Calculated properties

We ran DFT (PBEsol) on the band of the Si-O stretch of OH bonded to Si (mixed with the motion of the slab's own bonds; the lower in wavenumber of 2 such; one mode per cell) at the reacting site before the step O-HfI3* + H2O → O-HfI2(OH)* + HI (earlier: HfI4 binds at O-H and loses I as HI) on OH-terminated α-cristobalite SiO2(101) with 4.9 single Si-OH groups per nm² (simulation cell of 1.6 nm²) and found that its mean length of the stretching bonds is 1.644 Å.